Computed values

Q: What does ωB97M-V//ωB97X-D3(BJ) give for gaseous NHiPr (name: isopropylaminyl radical) (remark: not checked against measurements)?
A: The adiabatic IP (cation undergoes rearrangement) is 4.77 eV, the E(neutral) − E(anion) with both at the neutral equilibrium geometry is 0.54 eV and the vertical electron detachment energy of the anion is 0.74 eV.

Q: What does B2GP-PLYP-D3(BJ)//ωB97X-D3(BJ) give for gaseous CClBr2I (name: dibromochloroiodomethane) (remark: not checked against measurements; the ion is at best metastable)?
A: The adiabatic IP (cation undergoes rearrangement) is 9.47 eV.

Task: estimate the B2GP-PLYP-D3(BJ)//ωB97X-D3(BJ) result for gaseous Mo(CO)4(N2) (name: tetracarbonyl(dinitrogen)molybdenum) (remark: not checked against measurements).
Answer: adiabatic ionisation energy 8.23 eV, E(neutral) − E(anion) with both at the neutral equilibrium geometry 1.56 eV, adiabatic electron affinity EA_ad 1.78 eV and vertical electron detachment energy of the anion 1.91 eV

Q: What does ωB97M-V//ωB97X-D3(BJ) give for gaseous Ni(CO)3(NCMe) (name: (acetonitrile)tricarbonylnickel) (remark: not checked against measurements; far from the other functionals; the double hybrid and the other functionals disagree)?
A: The adiabatic ionisation energy is 6.47 eV.

Q: What does CCSD(T)//ωB97X-D3(BJ) give for gaseous NH2I (name: iodoamine) (remark: not checked against measurements)?
A: The adiabatic ionisation energy is 8.96 eV, the E(neutral) − E(anion) with both at the neutral equilibrium geometry is 0.07 eV, the adiabatic EA (anion relaxes to weakly associated fragments) is 1.48 eV and the vertical detachment energy (VDE) of the anion as a loosely bound fragment complex is 3.32 eV.

Q: What does CCSD(T)//ωB97X-D3(BJ) give for gaseous ZrCl4 (name: zirconium tetrachloride) (remark: not checked against measurements)?
A: The adiabatic ionisation energy is 11.40 eV, the E(neutral) − E(anion) with both at the neutral equilibrium geometry is 0.96 eV, the adiabatic electron affinity EA_ad is 1.57 eV and the vertical electron detachment energy of the anion is 2.19 eV.

Task: estimate the PBE0-D3(BJ)//ωB97X-D3(BJ) result for gaseous Si2H3 (name: disilenyl radical).
Answer: adiabatic ionisation energy 7.58 eV

Task: estimate the ωB97M-V//ωB97X-D3(BJ) result for gaseous CH3CBr(CH2)CH3 (remark: not checked against measurements).
Answer: adiabatic IP (cation undergoes rearrangement) 6.82 eV

Q: What does ωB97M-V//ωB97X-D3(BJ) give for gaseous BMe(OCH2CF3) (name: methyl(2,2,2-trifluoroethoxo)boron) (remark: not checked against measurements)?
A: The adiabatic ionisation energy is 5.97 eV.

Q: What does PBE0-D3(BJ)//ωB97X-D3(BJ) give for gaseous GeH2FCl (name: chlorofluorogermane) (remark: not checked against measurements)?
A: The adiabatic ionisation energy is 11.40 eV, the adiabatic electron affinity EA_ad is 0.68 eV and the vertical electron detachment energy of the anion is 2.85 eV.

Task: estimate the B2GP-PLYP-D3(BJ)//ωB97X-D3(BJ) result for gaseous RhCp (name: (cyclopentadienyl)rhodium) (remark: not checked against measurements).
Answer: adiabatic ionisation energy 6.43 eV, E(neutral) − E(anion) with both at the neutral equilibrium geometry 0.60 eV, adiabatic electron affinity EA_ad 0.62 eV and vertical electron detachment energy of the anion 0.67 eV

Q: What does ωB97M-V//ωB97X-D3(BJ) give for gaseous Co(CO)3 (name: tricarbonylcobalt) (remark: unsure, as CCSD(T) disagrees)?
A: The adiabatic ionisation energy is 6.86 eV.